Simulation summary

AM05 predicts that TaNbBiO₇F (Amm2, orthorhombic) has a DOS near EF (about ±0.4 eV) of 0.148 states/eV per atom.
AM05 predicts that Ni₅BiIn₉ (P31m, trigonal) has a DOS near EF (about ±0.4 eV) of 0.458 states/eV per atom.
MS1 predicts that TaIrSi (Pnma, orthorhombic) has a DOS near EF (about ±0.4 eV) of 0.287 states/eV per atom.
DFT-HSE06 gives Sc₈ZrN₆ (R3̄, rhombohedral) (at a pressure of 3 GPa) a DOS near EF (about ±0.4 eV) of 0.262 states/eV per atom.
WC predicts that HfNb₂TiO₈ (P2/m, monoclinic) has a DOS near EF (about ±0.4 eV) of 0.506 states/eV per atom, a spin polarization near EF of 24.14 % and a largest atomic spin magnetic moment of 0.400 μB.
DFT (LDA) predicts that TiNb₃S₈ (P3̄m1, trigonal) has a DOS near EF (about ±0.4 eV) of 0.478 states/eV per atom.
AM05 predicts that SnC₉Si₂ (P4̄m2, tetragonal) (ε_[110] = +2.4%, uniaxial) has a DOS near EF (about ±0.4 eV) of 0.052 states/eV per atom.
DFT-r2SCAN predicts that Fe₄CoPt₃B₄ (Amm2, orthorhombic) has a DOS near EF (about ±0.4 eV) of 0.489 states/eV per atom, a spin polarization near EF of -46.27 % and a largest atomic spin magnetic moment of 2.998 μB.